According to r2SCAN molecular dynamics, the recoil ejection of Hf from the surface of (001) face of monoclinic HfO<sub>2</sub>, reconstructed while bare and then modified by O-to-S exchange at 8.5 per nm² (kick along the outward normal to the Hf atom, which has 2 Hf-O and 4 Hf-S bonds to the surface and lies 1.38 Å below the highest atom, 1.06 nm² cell at 0 K, one trajectory after a recoil of 14.1 eV, the departing fragment being the kicked atoms with any ligands that hung on them, less any that have broken away) (remark: may be off, as the trajectory didn't conserve energy well) has a height gained by the departing fragment at t = 14.71 fs of 0.56 Å, a height gained by the departing fragment at t = 27.79 fs of 1.00 Å, a height gained by the departing fragment at t = 45.26 fs of 1.54 Å, a height gained by the departing fragment at t = 63.25 fs of 2.05 Å, a height gained by the departing fragment at t = 81.25 fs of 2.53 Å and a height gained by the departing fragment at t = 102.25 fs of 3.03 Å.

According to CCSD(T)//ωB97X-D3(BJ), the gas-phase protolysis Al(CH3)Cl2 + HCl → AlCl3 + CH4 (remark: the same calculation in ωB97M-V missed its lab check on activation energies) has a ΔH‡ (298 K, singlet path, vs. separated reactants) of 19.4 kJ mol⁻¹.

At the r2SCAN+rVV10 level, one HF molecule on free-standing graphene with a four-atom hole (one C and its three neighbours) (at the top of the permeation barrier) shows a distance d<sub>CM</sub> along the surface normal from the sheet's mid-plane to the centre of mass of 0.00 Å, an in-plane c.m. offset from the middle of the defect of 0.02 Å, an acute angle between the line from the molecule's F to its H and the sheet's normal of 90 degrees, a QTAIM charge of the molecule of -0.14 e, a min. r(H_mol···C_sheet) of 1.63 Å and a F-H bond length in the molecule of 0.966 Å.

At the LAK on r2SCAN geometries level, an O atom (bonded to 4 Zn; 2.82 Å from the defect) at an O vacancy (charge +2; the missing O was bonded to 4 Zn; nearest metals Zn at 1.6 Å, Zn at 1.9 Å, Zn at 2.2 Å, Zn at 2.5 Å and Zn at 3.1 Å) in a-Ga-Zn-O (cation ratio Ga:Zn = 1:5) (remark: such values missed their lab check; a learned potential made the glass; includes a lasting rearrangement of the glass) shows a ¹⁷O quadrupole coupling C_Q (eQV_zz/h) of 3.33 MHz.

According to harmonic transition-state theory on optB88-vdW//rev-vdW-DF2, the reaction TiI4* → TiI3* + I* on Al-terminated γ-TiAl(110) precovered with 8.8 CH3 per nm² (1.37 nm² cell) (remark: the same calculation in rev-vdW-DF2 missed its lab check on clean surfaces' barriers; the surface itself rearranges; the layer rearranges into a lower form than its reference; the layer has a lower arrangement that the search missed; counts from the reactant's rearranged layer; the search may have missed a lower arrangement of the layer; may include a further rebuilding of the surface; the layer is metastable; may be too fast, as any rise to the separated fragments isn't counted; DFT didn't follow the whole path) has a log10 of the forward rate constant in s⁻¹ at 200 °C of 6.7, a log10 of the forward rate constant in s⁻¹ at 300 °C of 7.6 and a log10 of the forward rate constant in s⁻¹ at 400 °C of 8.3.

At the hybrid DFT (HSE06) level, Zn on Si's site next to interstitial Fe in diamond cubic Si (space group Fd-3m) (in its lowest form at each charge) shows an algebraically smallest eigenvalue of P<sub>ij</sub>, the elastic dipole tensor, in the -1 charge state with E<sub>F</sub> at the valence-band edge (positive if the crystal expands) of 3.0 eV, an intermediate principal double-force moment of the defect (elastic dipole, positive = expansive), charge -1, Fermi level at the top of the valence band of 3.0 eV and a largest principal value of the elastic dipole tensor in charge state -1 with the Fermi level at the VBM (positive for lattice expansion) of 5.4 eV.

At the DD-RSH-CAM level, ruthenium replacing aluminum (Ru<sub>Al</sub>) in AlGa<sub>3</sub>P<sub>4</sub> (space group P-43m, cubic) (chemically ordered alloy) shows a shortest Ru–P separation, defect charge -2 of 2.32 Å and an off-centre displacement of the Ru atom at charge -2 of 0.01 Å.

At the CCSD(T)//ωB97X-D3(BJ) level, the gas-phase dissociation HfCpBr2 → HfCpBr + Br (remark: not checked against measurements; a ground state's spin is unsure) shows a bond cleavage energy at 0 K of 4.56 eV.

At the G0W0@ωB97X-D3(BJ)//ωB97X-D3(BJ) level, gaseous SbH2(NHtBu) (name: (tert-butylamido)dihydridoantimony) (remark: not checked against measurements) shows a binding energy of occupied level 2 counted down from the HOMO, degenerate levels counted once of 9.4 eV, a binding energy of occupied level 3 counted down from the HOMO, degenerate levels counted once of 11.4 eV, a binding energy of occupied level 4 counted down from the HOMO, degenerate levels counted once of 11.9 eV, a binding energy of occupied level 5 counted down from the HOMO, degenerate levels counted once of 12.2 eV, a binding energy of occupied level 6 counted down from the HOMO, degenerate levels counted once of 12.6 eV and a binding energy of occupied level 7 counted down from the HOMO, degenerate levels counted once of 13.1 eV.

According to optB88-vdW//rev-vdW-DF2, SiCl<sub>4</sub>* on iPr-amd-precovered Si-terminated CoSi<sub>2</sub>(111) (1.3 iPr-amd per nm²) (1.49 nm² cell, iPr-amd: N,N'-diisopropylacetamidinate) (remark: the same calculation in rev-vdW-DF2 missed its lab check on clean surfaces) has a chemisorption or physisorption energy (negative if bound) of -0.64 eV.

According to DFT (r2SCAN), an O atom (bonded to 1 In, 1 Ga and 1 Zn; 3.98 Å from the defect) at interstitial H (charge +1; as a hydroxyl; nearest metals Zn at 2.4 Å, Zn at 2.4 Å, Zn at 2.7 Å, In at 2.8 Å and Ga at 2.9 Å) in low-density amorphous InGaZnO<sub>4</sub> (5.24 g/cm³) (remark: such values missed their lab check; a learned potential made the glass; includes a lasting rearrangement of the glass) has a ¹⁷O quadrupole coupling C_Q (eQV_zz/h) of 5.41 MHz and an electric field gradient asymmetry parameter of 0.09.

According to hybrid DFT (HSE06), a defect pair of aluminum replacing germanium and aluminum replacing germanium (Al<sub>Ge</sub>–Al<sub>Ge</sub>) in rutile GeO<sub>2</sub> (charge -1, spin 1/2, about Cs symmetry, nucleus: O with 3 Ge at 1.89 to 1.90 Å, 2.66 Å from the atom with the most spin, mean of 2 alike) has a PAW-sphere p spin population of the atom of 0.019 electrons.

At the harmonic transition-state theory on RPBE//rev-vdW-DF2 level, the reaction Si3H8* → SiH3SiHSiH3* + H* on Si-terminated MnP-type RhSi(011) (axes b < a < c) precovered with 10.1 F per nm² (1.58 nm² cell) (remark: the layer has a lower arrangement that the search missed; the surface itself rearranges; counts from the reactant's rearranged layer; the top may be too high, as its layer is in a higher form than the reactant's; may include a further rebuilding of the surface; any barrier to entering the layer is left out; DFT didn't follow the whole path) shows a base-10 logarithm of the reaction probability per incident gas molecule at 300 °C, if not blocked by the layer of -13.2.

At the HSE06-D3(BJ)//r2SCAN+rVV10 level, the reaction GeCl2(g) + H* → GeHCl2* (insertion in a surface bond) at a surface Ge atom on hydrogen-covered germanium (001) 2×1 surface (2.56 nm² surface cell) (remark: not checked against measurements) shows an activation energy from the adsorbed state of 1.22 eV, an E<sub>TS</sub> − E(separated reactants) of 0.34 eV, an E<sub>a</sub>,rev of 1.65 eV and an effective energy barrier (largest climb from any state to any later state on the path) of 1.22 eV.

At the DFT (PBEsol) level, Pca21 ZrO<sub>2</sub> with S replacing 1.56% of the anions (stress: 0, cell: Zr<sub>32</sub>O<sub>63</sub>S, polarization switching: homogeneous, path: via tetragonal) (remark: the same calculation in r2SCAN+rVV10 missed its lab check; probably an upper bound; real films switch at far lower fields) shows a homogeneous-switching coercive field from the path's steepest slope, forward of 11.0 MV/cm and an intrinsic coercive field for backward switching, from the steepest slope of the energy path of 11.0 MV/cm.

At the r2SCAN with a full core hole level, an O atom (neighbours Zn at 2.00 Å (which has 3 O), Zn at 2.02 Å (4 O), In at 2.11 Å (4 O), In at 2.31 Å (6 O); 2.66 Å from the defect) at an O vacancy (charge 0; the missing O was bonded to 2 In and 2 Zn; nearest metals In at 1.8 Å, Zn at 1.8 Å, Zn at 2.5 Å, In at 2.7 Å and Zn at 3.1 Å) in a-In-Zn-O (cation ratio In:Zn = 1:2) (spectrum broadened by 1 eV, photon energies calibrated using the experimental ZnO peak) (remark: such values missed their lab check; a learned potential made the glass) shows an O K-edge absorption onset at a cross section of 0.25 Mb of 531.43 eV, an intensity-weighted mean energy of the O K-edge absorption (528–548 eV) of 538.26 eV, an energy position of peak 1 of 2 in the O K-edge X-ray absorption near-edge structure of 534.2 eV and an O K-edge absorption peak energy (2nd of 2 peaks) of 546.0 eV.

At the hybrid DFT (HSE06) level, Si on As's site next to Si on Ga's site in zinc-blende GaAs (space group F-43m) (in its lowest form at each charge) shows a lowest eigenvalue of the elastic dipole tensor in charge state 0 (positive for lattice expansion) of -2.6 eV, an intermediate eigenvalue of the elastic dipole tensor in charge state 0 (positive for lattice expansion) of -2.3 eV and a maximum eigenvalue of the elastic dipole tensor P<sub>ij</sub> for q = 0 (positive = expansive) of -2.3 eV.

According to LAK on r2SCAN geometries, a Ga atom (bonded to 4 O; 3.65 Å from the defect) at interstitial H (charge -1; as H on metal; nearest metals Zn at 1.6 Å, Ga at 1.7 Å, Ga at 3.2 Å, Ga at 3.5 Å and Zn at 3.6 Å) in amorphous In-Ga-Zn oxide (In:Ga:Zn = 2:3:1) (remark: such values missed their lab check; a learned potential made the glass; usually not the lowest form at this charge) has a NQCC C_Q for Ga-71 of 23.3 MHz.

At the DFT (r2SCAN) level, bismuth replacing lanthanum (Bi<sub>La</sub>) in A-type La<sub>2</sub>O<sub>3</sub> (N↑ − N↓ equivalent to 1 μB at q = -1 and 0 μB at q = -2) (remark: one charge is never the lowest (negative U); the same atoms are lower as another defect; the host also self-traps holes; such barriers missed their lab check, and real ones can be far lower) shows a classical hole trapping barrier from configuration-coordinate potential energy curves, defect charge -2 before capture of 1.47 eV and a Marcus barrier for hole capture in charge state -2 of 0.91 eV.

At the r2SCAN + T-matrix and Boltzmann transport level, interstitial P in bixbyite In2O3 (space group Ia-3) (charge +5, no free-carrier scattering, 1e20 defects/cm³) (remark: this method missed its lab check on dopants that give free carriers; the defect's scattering is probably a little low; rough, as an atom is too loosely held to be harmonic) shows a reduction in lattice thermal conductivity at 300 K of 60 % and a thermal resistivity increment ΔW (300 K) of 110 m K/kW.

According to DFT (r2SCAN), an unsupported 2.85-nm-thick nanosheet with (001) faces, made of TaP (space group I4<sub>1</sub>md, tetragonal) (asymmetric slab of 20 atomic layers, Ta-terminated top surface) (remark: magnetic here, unlike the bulk, perhaps spuriously; functionals differ widely on its moments) has a Fermi-level DOS per atom of 0.218 states/(eV atom).

According to RPBE on rescaled r2SCAN geometries, the Si-H pair (Si on Mo's site and interstitial H) in Mo (space group Im-3m) (108-site supercell, 1.83 Å apart, sharing 2 host neighbours, H beside 3 Mo) (remark: not checked against measurements) has an E<sub>b</sub> (positive if bound) of -0.161 eV.

According to PBE0-D3(BJ)/SMD//B3LYP-D4 with no outer waters, the reduction half-reaction of [WO<sub>2</sub>F<sub>3</sub>(H<sub>2</sub>O)]⁻ in aqueous solution, [WO<sub>2</sub>F<sub>3</sub>(H<sub>2</sub>O)]⁻ + H⁺ + e⁻ → [WOF<sub>3</sub>(OH)(H<sub>2</sub>O)]⁻ (remark: the same calculation in ωB97M-V/SMD missed its lab check; the method's mean absolute error on like measurements is 0.38 V) has an E⁰ vs. standard hydrogen electrode of -0.52 V.

At the HSE06 ΔSCF level, an In atom (bonded to 5 O at 2.04 to 2.32 Å; 3.2 Å from the defect's centre; 0.9 Å into the amorphous InGaZnO4 from the interface) at an O vacancy with added N (charge +4; spin moment 1 μB; 3.4 Å into the amorphous InGaZnO4 from the interface) in a stack of amorphous Al2O3 on amorphous InGaZnO4 (remark: atoms' shifts narrowly missed their lab check; one small model of the interface; the mean of any spin-split line; includes a wider rearrangement of the stack; an unsure alignment; atoms move off their sites; the defect has rebonded away from its first site) shows an indium 3d binding energy minus its average over the interior of the amorphous InGaZnO<sub>4</sub> lacking the defect of 1.32 eV.

At the hybrid DFT (HSE06) level, Sn on Ga's site near the interface of amorphous Al2O3 on β-Ga2O3(-201) (7.0 Å into β-Ga<sub>2</sub>O<sub>3</sub> from interface 1) (remark: one site in one model; shallow levels aren't counted) shows a stable charge across the gap of β-Ga2O3 of 1 e.

According to harmonic transition-state theory on RPBE//rev-vdW-DF2, the reaction cyclo[CH2CH2CH2CH2CH2CH2CH2CH]* → cyclo[CH2CH2CH2CH2CH2CH2CHCH]* + H* on Al/Cu-terminated η2-CuAl(001) (axes b < c < a) has a log10 of the forward rate constant in s⁻¹ at 200 °C of 3.9, a log10 of the forward rate constant in s⁻¹ at 300 °C of 5.6, a log10 of the forward rate constant in s⁻¹ at 400 °C of 6.7 and a log10(k<sub>rev</sub>/s⁻¹) at 300 °C, per site at unit coverages of 6.6.

According to LDA on r2SCAN+rVV10 geometries, the CoSi<sub>2</sub>(001)/Pca2_1-HfO<sub>2</sub>(001)/CoSi<sub>2</sub>(001) junction in short circuit with Co termination of both electrodes (8 cation planes thick, fluorite-type CoSi2 strained to fit the film, abrupt single-domain model, polarization counted from cubic fluorite, polarized from bottom to top, with one O moved from the film's outermost layer into the electrode at the top interface, one per 52 Å², neutral cell) (remark: the same calculation in r2SCAN+rVV10 missed its lab check; the electrode is strained by up to 5.6%) has an energy change on moving that oxygen atom into the electrode of 3.24 eV.

At the r2SCAN on r2SCAN+rVV10 geometries level, the reaction Ti-O + NH3 → Ti-NH2 + H-O of one molecule with one Ti-O bond in amorphous TiSi2O6 (mean over 3 typical bonds) (remark: the same calculation in r2SCAN+rVV10 missed its lab check on reaction energies; a learned potential made the glass; the search is unsure in glasses with a metal; at some sites the attacked bond doesn't fully break) shows a Δ<sub>r</sub>E relative to the infinitely separated molecule and glass, negative if exoergic of 0.59 eV.

According to RPBE, LiF (space group Fm-3m, cubic) (stretched along [100], otherwise unconstrained) (remark: past the first instability in r2SCAN) has a true tensile stress σ at ε = 14.4% of 3.38 GPa, a true tensile stress σ at ε = 15% of 3.38 GPa, a true tensile stress σ at ε = 17.5% of 3.34 GPa and a true tensile stress σ at ε = 20% of 3.21 GPa.

At the DFT (LDA) level, Ruddlesden-Popper Sr4Sn3O10 (stress-free, space group P21/c, the ideal Ruddlesden-Popper cell's axes a ≤ b) (remark: not checked against measurements; the Ruddlesden-Popper cell can't hold tilts that may lower it) shows a mean interoctahedral B–X–B bond angle of 157.1 ° and a maximum deviation of the cell angles from 90° of 0.4 °.

According to PBE0-D3(BJ)/SMD//B3LYP-D4, the aqueous cleavage of the Sn-O bond of Sn(OH)3-OZn(OH)(H2O)2 (a cluster model of an oxide of In, Ga, Zn or Sn, such as IGZO or ITO) by acid hydrolysis with H3O⁺ (explicit solvation by 3 extra waters, 1 molar etchant, hydrolytic mechanism) (remark: this method missed its lab check; the change with temperature is unreliable; the metal has fewer neighbors than in many solids, so may react far more easily than its film; the metal may hold too few waters; ωB97M-V's barriers on metals are below measured ones; forms with a further bridge, which can be much lower, were left out) has a log₁₀(k<sub>TST</sub>/s⁻¹) per bond (80 °C, [etchant] = 1 M) of 6.1 and a log₁₀(k<sub>TST</sub>/s⁻¹) per bond (160 °C, [etchant] = 1 M) of 7.2.

At the LAK on r2SCAN geometries level, an O atom (bonded to 2 In and 1 Ga; 3.75 Å from the defect) at an O vacancy (charge +2; the missing O was bonded to 1 In and 2 Ga; nearest metals Ga at 2.4 Å, In at 2.5 Å, Ga at 2.5 Å, In at 3.1 Å and Ga at 3.6 Å) in a-In-Ga-O (cation ratio In:Ga = 1:2) (remark: such values missed their lab check; a learned potential made the glass; includes a lasting rearrangement of the glass) shows a ¹⁷O quadrupole coupling C_Q (eQV_zz/h) of 5.03 MHz.